{"compound": "fourfold vacancy beside Sr in HfO2 at Δμ(O) = −2 eV", "method": "VASP (PBEsol, Makov-Payne)", "first-electron trap depth [eV]": 1.23, "first-electron lattice relaxation energy E_rel [eV]": 1.03, "correlation energy U of the defect center [eV]": 0.552}